Calculated properties

Task: estimate the HSE06, on the structure from r2SCAN+rVV10 result for Rb2PtS2 (space group Immm, No. 71).
Answer: ion-clamped dielectric constant from the HSE06 hybrid functional 4.76

Task: estimate the r2SCAN result for Ba2LaNbO6 (space group C2/m, No. 12).
Answer: ΔH_f -3.30 eV atom⁻¹

Q: What does LDA give for V3RhH (space group P4_2/mmc, No. 131)?
A: The net magnetization is 0.00 μB per atom.

Task: estimate the r2SCAN result for LiTi2In3 (space group P4/mmm).
Answer: net magnetization 0.00 μB per atom

Q: What does r2SCAN+rVV10 give for La5CuBi3 (space group P63/mcm)?
A: The atomic volume is 31.1 A^3/atom.

Task: estimate the optB86b-vdW result for NaCl-type strontium sulfide.
Answer: net magnetization 0.00 μB per atom

In experiments on AlP (F-43m), the smallest direct gap is 3.63 eV (zincblende, 4 K, optical).
Q: What does HSE06 give for zinc-blende AlP (space group F-43m)?
A: The computed minimum direct band gap is 4.16 eV.

Q: What does r2SCAN give for Mg2RhH6 (space group Fm-3m, No. 225)?
A: The computed VBM–CBM gap is 0.00 eV.